When CdBeS2 in Pna2_1 is calculated with r2SCAN+rVV10, the net magnetic moment is 0.00 μB per atom.
When Zr2RhAu3 in P4/mmm is calculated with r2SCAN, the net magnetic moment is 0.00 μB per atom.
We ran r2SCAN on Lu4AlN3 in P6_3/mmc and found that its net magnetic moment is 0.00 μB per atom.
When full-Heusler Ni2MnGe is calculated with r2SCAN, the net magnetic moment is 1.09 μB per atom.
When Mg2V4O9 in Cc is calculated with r2SCAN+U, the net magnetic moment is 0.40 μB per atom.
We ran r2SCAN on K2ZnTiO4 in Pca2_1 and found that its net magnetic moment is 0.00 μB per atom.
When chalcopyrite-type CuPN2 is calculated with r2SCAN+rVV10, the net magnetic moment is 0.00 μB per atom.
When (H3O)4HfWF12 in C2/m is calculated with r2SCAN+rVV10 (remark: the magnetic order is undecided), the net magnetic moment is 0.07 μB per atom.